Simulation summary

AlFBrI (space group R3m); SevenNet-l3i5+D3(BJ) (machine-learned potential); volume per atom 21.9 Å³ per atom